{"formula": "CoF3", "sg": "C2/c", "xc": "r²SCAN+U and HSE06", "band center of the strongest IR absorption [cm^-1]": 521, "IR intensity of the most intense mode [km/mol]": 498, "total infrared intensity [km/mol]": 1863, "highest longitudinal-optic (LO) polar mode frequency [cm^-1]": 690}
{"formula": "Ba2MgAs2", "sg": "Cmc21", "case": "absolute temperature 300 K", "xc": "r²SCAN+rVV10", "a-axis lattice thermal conductivity [W/mK]": 2.8, "b-direction phonon thermal conductivity k_ph [W/mK]": 1.4, "κ_ph ∥ c [W/mK]": 2.0}
{"formula": "ordered Hf0.875Ti0.125O2", "sg": "P1", "case": "absolute temperature 600 K", "xc": "DFT (r2SCAN)", "median mean free path (MFP) of heat-conducting phonons [nm]": 14, "median heat-carrier speed [km/s]": 2.9, "median phonon scattering time for heat-carrying modes [ps]": 4.1}
{"formula": "chalcopyrite CuInTe2", "case": "absolute temperature 300 K", "xc": "r²SCAN+rVV10", "median mean free path (MFP) of heat-conducting phonons [nm]": 130, "median heat-carrier speed [km/s]": 1.8, "median phonon scattering time for heat-carrying modes [ps]": 77}